Task: estimate the r²SCAN result for Al7InO12 (space group Pm).
Answer: density 3.662 g/cm³, mean distance to the nearest neighbour 1.801 Å, lattice constant a 5.453 Å, lattice constant b 2.864 Å, β of the conventional cell 91.36 ° and mean distance from the Al site to its first shell of neighbours 2.249 Å

Task: estimate the PBEsol result for HfTaW4C4 (space group P2/m).
Answer: bulk modulus 327 GPa